Calculated properties

Q: What does HSE06 give for AgTa₂Te₄ in C2/m, no. 12 (without spin polarization)?
A: The density is 8.72 g/cm³.

Q: What does r2SCAN give for CaPt in Cmcm, no. 63?
A: The density is 8.56 g/cm³, the cohesive energy of the solid is 4.82 eV/atom and the DOS at E_F is 0.132 per eV per atom.

Q: What does r2SCAN give for O₂TeY₂ in I4/mmm, no. 139?
A: The ε_∞ (r2SCAN) is 6.30.

Task: estimate the learned potential, on a structure that it relaxed and DFT didn't result for the (010) surface of Zr5Co4Ni in Cmcm (slab: large).
Answer: ΔE_O* (MLFF energy and relaxation, not DFT-relaxed) -2.23 eV

Task: estimate the r2SCAN result for L12 Al₃Y.
Answer: shear elastic modulus 70 GPa and Young modulus 165 GPa

Q: What does G0W0 from r²SCAN (with r²SCAN's spin-orbit coupling added) give for chalcopyrite As₂SiZn?
A: The computed E_g^dir (G0W0+SOC) is 1.85 eV and the computed difference between the direct and fundamental band gaps (G0W0+SOC) is 0.00 eV.

Task: estimate the DD-RSH-CAM with spin-orbit coupling result for X2-O₅SiY₂ in C2/c, no. 15.
Answer: computed excess of the smallest direct bandgap over the fundamental bandgap at the DD-RSH-CAM level 0.00 eV

Task: estimate the r2SCAN result for LiN₄Ti₄ in I4/m, no. 87.
Answer: net spin moment 0.00 μ_B/atom

Task: estimate the r2SCAN result for the (110) face of Ca₂GeLaN in P4/mmm, no. 123.
Answer: ionization potential 1.92 eV

Q: What does r2SCAN give for the V_Zr⁰ defect in Ruddlesden–Popper Ba₃O₇Zr₂ (Zr-rich growth conditions)?
A: The energy of formation is 15.55 eV.

Q: What does r2SCAN give for the Hᵢ defect in Al₈Cu in I4/mmm, no. 139?
A: The interstitial hydrogen binding energy is -0.71 eV, the partial atomic volume of a single added H atom is 3.3 Å^3 and the change in the cell's net magnetic moment due to a single hydrogen interstitial is 0.00 μB.

Q: What does HSE06 give for Mg5SeS4 in I4/mmm?
A: The computed direct gap E_g^dir is 3.66 eV and the computed electronic band gap E_g with SOC included is 3.43 eV.

Task: estimate the r²SCAN+rVV10 result for Tm2PbTe in I41/amd.
Answer: density 9.73 g/cm³, decomposition energy (negative if stable) -23 meV per atom and DOS at E_F 0.13 per eV per atom

Task: estimate the r2SCAN result for the Sᵢ defect in Pt₉SbZn₂ in P4/mmm, no. 123 (remark: with the framework broken).
Answer: interstitial sulfur binding energy -2.05 eV

Task: estimate the r²SCAN+rVV10 result for Bi₂CaO₄ in C2/m, no. 12.
Answer: cell volume per atom 16.9 Å³/atom

Q: What does PET-OMAD, anharmonic (SCPH), at 300 K, on a structure that the potential relaxed and DFT didn't give for CsZr2Sb3O12 in R-3c (temperature: 300)?
A: The equilibrium volume at room temperature (SCPH, MLIP) is 17.46 Å³/atom.

Q: What does r²SCAN+rVV10, against HSE06's band edges give for the Cᵢ defect in Hg₂MgS₃ in Imm2, no. 44?
A: The ionisation energy of the defect's deepest level with respect to the closer band edge is 0.77 eV.

Q: What does PBEsol give for the (111) face of MnNb₃₆Si₂₃ in Pmm2, no. 25 (without spin polarization)?
A: The specific surface energy is 2.53 J/m².

Q: What does r2SCAN give for Na₂O₆Si₂Zn in Fdd2, no. 43?
A: The density is 3.11 g/cm³, the decomposition energy (negative if stable) is -3 meV per atom and the cohesive energy of the solid is 5.27 eV/atom.
When it is measured, the density is 3.1 g/cm³ (zinc chkalovite).

Task: estimate the r2SCAN result for Gd₂O₁₁Te₄ in C2/c, no. 15.
Answer: shear elastic modulus 39 GPa and Young modulus 96 GPa

Task: estimate the r2SCAN result for InO₃Sb in R3̄, no. 148.
Answer: ε_∞ (r2SCAN) 5.74

Task: estimate the r2SCAN result for a neutral O vacancy in Ni3In2O8 in C2/m.
Answer: vacancy-induced change in total magnetic moment 0.00 μB

Q: What does GW (G0W0 from r²SCAN) give for AlCNSi in P3m1, no. 156?
A: The computed bandgap is 4.92 eV.

Q: What does r2SCAN give for Li₃PaSe₄ in P2/c, no. 13?
A: The cell volume per atom is 22.2 Å³/atom.